1. cadmium telluride, cadmium monovacancy (V_{Cd}), charge -2, atom: Cd with 4 Te at 2.78 to 2.88 Å, 4.5 Å from the defect: r2SCAN ground-state Bader charge of Cd 0.58 e, Δq_Bader(Cd) relative to the pristine bulk -0.02 e